Q: What does r²SCAN give for SrCaNi2Sn2Ge4 (Aem2) (2 + 2 superlattice)?
A: The volume is 20 Å³/atom.

Q: What does PET-OMat-S (machine-learned potential) give for SrMg2Sn2 (I4/mmm)?
A: The volume is 29 Å³/atom.

Q: What does SOGGA give for La₂Cu₂Zn₄SiGe (Pmm2) (1 + 1 superlattice)?
A: The volume is 18 Å³/atom.

Task: estimate the PET-OMAD-S (machine-learned potential) result for AgAsS (Pnma).
Answer: volume 23 Å³/atom

Task: estimate the SevenNet-l3i5 (machine-learned potential) result for Co₁₀CuPd (P6̄m2) (2 + 2 superlattice).
Answer: volume 11 Å³/atom

Task: estimate the AM05 result for AgInSeS (R3m) (1 + 1 superlattice).
Answer: volume 20 Å³/atom

Q: What does optPBE-vdW give for MoCr₂ (Fd3̄m)?
A: The volume is 13 Å³/atom.

Task: estimate the r²SCAN result for Ti₂Ru₃BiSb (R3m) (2 + 2 superlattice).
Answer: volume 17 Å³/atom